Al(iPr-amd)(CH3)2 adsorbed on Al/Cu-terminated η2-CuAl(001) (axes b < c < a), iPr-amd: N,N'-diisopropylacetamidinate / optB88-vdW//rev-vdW-DF2 (remark: the same calculation in rev-vdW-DF2 missed its lab check on binding energies) / Gibbs adsorption energy within the harmonic approximation at 200 °C and 10 Pa 0.25 eV / Gibbs adsorption energy within the harmonic approximation at 300 °C and 10 Pa 0.62 eV / Gibbs adsorption energy within the harmonic approximation at 400 °C and 10 Pa 0.98 eV
Al(CH3CH(CH2)CH3)2(Me-amd) adsorbed on Al/Rh-terminated RhAl(110), Me-amd: N,N'-dimethylacetamidinate / r2SCAN+rVV10//rev-vdW-DF2 (remark: the same calculation in rev-vdW-DF2 missed its lab check on binding energies) / Gibbs adsorption energy within the harmonic approximation at 300 °C and 10 Pa -0.29 eV / Gibbs adsorption energy within the harmonic approximation at 400 °C and 10 Pa 0.06 eV
SiHF3/Pt(111) / optB88-vdW//rev-vdW-DF2 (remark: the same calculation in rev-vdW-DF2 missed its lab check on binding energies; some starts fell apart, so it may be short-lived) / Gibbs adsorption energy within the harmonic approximation at 200 °C and 10 Pa 0.79 eV / Gibbs adsorption energy within the harmonic approximation at 300 °C and 10 Pa 1.00 eV / Gibbs adsorption energy within the harmonic approximation at 400 °C and 10 Pa 1.21 eV
IrF6/Ir(100) / RPBE//rev-vdW-DF2 (remark: the same calculation in rev-vdW-DF2 missed its lab check on binding energies) / Gibbs adsorption energy within the harmonic approximation at 200 °C and 10 Pa 0.19 eV / Gibbs adsorption energy within the harmonic approximation at 300 °C and 10 Pa 0.44 eV / Gibbs adsorption energy within the harmonic approximation at 400 °C and 10 Pa 0.68 eV
Al(N(CH3)2)2(Me-amd) on Al/Co-terminated CoAl(110), Me-amd: N,N'-dimethylacetamidinate / optB88-vdW//rev-vdW-DF2 (remark: the same calculation in rev-vdW-DF2 missed its lab check on binding energies) / Gibbs adsorption energy within the harmonic approximation at 300 °C and 10 Pa -0.11 eV / Gibbs adsorption energy within the harmonic approximation at 400 °C and 10 Pa 0.25 eV
Al(N(CH3)2)2(MeCp) adsorbed on Al-terminated D023-ZrAl3(110) / rev-vdW-DF2 (remark: this method missed its lab check on binding energies) / Gibbs adsorption energy within the harmonic approximation at 200 °C and 10 Pa -1.36 eV / Gibbs adsorption energy within the harmonic approximation at 300 °C and 10 Pa -1.01 eV / Gibbs adsorption energy within the harmonic approximation at 400 °C and 10 Pa -0.67 eV
Al(N(CH3)2)Cl2 adsorbed on Al/Ru-terminated RuAl(110) / rev-vdW-DF2 (remark: this method missed its lab check on binding energies) / Gibbs adsorption energy within the harmonic approximation at 200 °C and 10 Pa -1.31 eV / Gibbs adsorption energy within the harmonic approximation at 300 °C and 10 Pa -1.02 eV / Gibbs adsorption energy within the harmonic approximation at 400 °C and 10 Pa -0.73 eV
Al(N(CH3)2)2(Me-amd) adsorbed on Al/Cu-terminated θ-CuAl2(101), Me-amd: N,N'-dimethylacetamidinate / rev-vdW-DF2 (remark: this method missed its lab check on binding energies) / Gibbs adsorption energy within the harmonic approximation at 200 °C and 10 Pa -0.36 eV / Gibbs adsorption energy within the harmonic approximation at 300 °C and 10 Pa 0.01 eV / Gibbs adsorption energy within the harmonic approximation at 400 °C and 10 Pa 0.38 eV
TaH3Cp2 adsorbed on N-terminated ε-TaN(10-11) / optB88-vdW//rev-vdW-DF2 (remark: the same calculation in rev-vdW-DF2 missed its lab check on binding energies; an adsorbate's ring lies on the surface, and has nearly left its metal) / Gibbs adsorption energy within the harmonic approximation at 200 °C and 10 Pa -2.22 eV / Gibbs adsorption energy within the harmonic approximation at 300 °C and 10 Pa -1.93 eV / Gibbs adsorption energy within the harmonic approximation at 400 °C and 10 Pa -1.64 eV
HCN adsorbed on Rh(100) / rev-vdW-DF2 (remark: this method missed its lab check on binding energies) / Gibbs adsorption energy within the harmonic approximation at 200 °C and 10 Pa -0.96 eV / Gibbs adsorption energy within the harmonic approximation at 300 °C and 10 Pa -0.70 eV / Gibbs adsorption energy within the harmonic approximation at 400 °C and 10 Pa -0.45 eV
[CH3][N]1[SiH]2[N]([CH3])[C]12[CH3] adsorbed on Ni(111) / rev-vdW-DF2 (remark: this method missed its lab check on binding energies; some starts fell apart, so it may be short-lived) / Gibbs adsorption energy within the harmonic approximation at 200 °C and 10 Pa -2.23 eV / Gibbs adsorption energy within the harmonic approximation at 300 °C and 10 Pa -1.96 eV / Gibbs adsorption energy within the harmonic approximation at 400 °C and 10 Pa -1.68 eV